With PET-OMat-S (machine-learned potential), we obtain for WTi2VO8 (C2/m) a Hill shear modulus of 89.27 GPa, an E_VRH of 234.1 GPa, a Hill-averaged Poisson ratio of 0.311, a longitudinal acoustic velocity (polycrystalline average) of 7.550 km/s, a polycrystalline transverse sound velocity of 3.954 km/s and an elastic-constant Debye temperature TD of 590.0 K.